## MnNi5Ga4 (space group P4/mmm, No. 123)
DFT (PBEsol) results
volume: 11.9 Å³ per atom